DFT results

Formula	Symmetry	System	expt.	Method	Result
Nb2Pd	Fmmm	-	-	PBEsol	computed electronic band gap 0.00 eV
Ca8Si19O40F12	P1	-	-	PBEsol	magnetic moment 0.00 μ_B/atom
Pb₂Cs₂O₃	R3̄m	-	-	a calculation of effective masses (r²SCAN on HSE06's structure, without spin-orbit coupling)	average effective mass of holes with the r²SCAN functional 0.40 m₀; electron DOS mass 0.75 m₀; effective electron mass m_n* in the direction of lowest mass 0.42 m₀; effective electron mass m_n* in the direction of largest mass 0.60 m₀; energy of the next band above the CBM at the same k-point, relative to the CBM 0.00 eV; valence-band DOS effective mass 0.37 m₀
Y₃LuTe₄	Pm3̄m	-	-	r2SCAN	optical transmission window width above the lowest-energy plasmon 0.00 eV; width of the energy window where the principal components of Re ε differ in sign 0.00 eV; C*_ab 50; lightness in CIE L*a*b* colour space 65; a* value 10; CIELAB yellow-blue coordinate b* 49
corderoite (Hg₃S₂Cl₂)	-	-	density 6.895 g/cm³ (α (corderoite), body-centred cubic, directly measured)	r²SCAN+rVV10	density ρ 6.85 g/cm^3; signed distance to the hull of all other phases (positive above) -62 meV per atom; energy of cohesion 2.13 eV per atom
AlGeTe₃	R3̄	temperature: 300, doping: 19	-	r2SCAN	Fermi surface complexity factor at an electron concentration of 10¹⁹ cm⁻³ and 300 K 6.3; n-type power factor anisotropy at 300 K (best-axis peak over worst-axis value at the same doping) 10.9; hole Fermi-surface complexity factor (carrier density 10¹⁹ cm⁻³, T = 300 K) 3.2; p-type power factor anisotropy at 300 K (best-axis peak over worst-axis value at the same doping) 1.6
AuCa₂N	Cmcm	-	-	r2SCAN	density ρ 6.14 g/cm^3; signed distance to the hull of all other phases (positive above) -35 meV per atom; N(E_F) 0.08 per eV per atom
Rh₆PaAs₄	P6̄m2	-	-	PBE with spin-orbit coupling	⟨ΔE_spin⟩ at E_F (DFT-PBE) 30 meV